DFT results

| Compound | Symmetry | Functional | Result |
|---|---|---|---|
| CrMn5Fe2 | I4/mmm | DFT (r2SCAN) | CIE L* 82; a* (CIELAB colour) 1; color parameter b* 7; CIELAB chroma C* 7 |
| La2CoRh4P3 | P-4m2 | DFT (r2SCAN) | La 5d partial density of states at the Fermi level per eV per La atom 0.47; La 4f partial density of states at the Fermi level per eV per La atom 0.077; Co 3d partial density of states at the Fermi level per eV per Co atom 0.71; Rh 4d partial density of states at the Fermi level per eV per Rh atom 0.68; P 3p partial density of states at the Fermi level per eV per P atom 0.28 |
| Zr3TiCu2 | P4mm | DFT (r2SCAN) | density of states at the Fermi level 0.54 per eV per atom |
| ZnPtO3 | R-3 | DFT (r2SCAN) | effective mass of electrons in the (001) plane 1.5 mₑ; electron effective mass along c 1.0 mₑ |
| ZrNi2Pt | Cmcm | DFT (r2SCAN) | abs. cross section per particle volume (small sphere in water, 400–700 nm) 9.9 μm²/μm³; abs. cross section per particle volume (small sphere in water, 700–1350 nm) 2.4 μm²/μm³ |
| Ca2H2(CN2) | P-3m1 | DFT (r2SCAN) | effective mass of electrons in the (001) plane 1.1 mₑ; electron effective mass along c 0.92 mₑ |
| NaCuBr4 | P21/c | r²SCAN+rVV10 | electron band mass 0.99 mₑ |
| Fe3Sn | I4/mmm | DFT (r2SCAN) | unscreened plasma frequency 6.17 eV; rms band velocity at the Fermi level 6.05 ×10⁵ m/s; ρ·λ 10.5 ×10⁻¹⁶ Ω m²; smallest intraband plasma frequency 6.16 eV; highest plasma frequency ω_p in any direction 6.19 eV; resistivity–mean free path product along the best axis 10.0 ×10⁻¹⁶ Ω m² |
| Zr2Pd2Ag | P4/mbm | DFT (r2SCAN) | ρλ figure of merit along the worst transport axis 14.2 ×10⁻¹⁶ Ω m² |
| VWCr2 | Fm-3m | DFT (r2SCAN) | density of states at the Fermi level 0.51 per eV per atom |
| Sr2CeTcO6 | P21/c | DFT (r2SCAN) | strontium electric field gradient (V_zz) -4.66 ×10²¹ V/m²; EFG asymmetry (Sr) 0.33; magnitude of the Sr quadrupole coupling constant 34.4 MHz; maximum strontium nuclear quadrupole resonance (NQR) frequency 5.68 MHz; technetium electric field gradient (V_zz) 0.62 ×10²¹ V/m²; EFG asymmetry (Tc) 0.35 |
| WNiPt | Imm2 | DFT (r2SCAN) | distance between the nearest tungsten and platinum atoms 2.62 Å; distance between the nearest tungsten and nickel atoms 2.65 Å |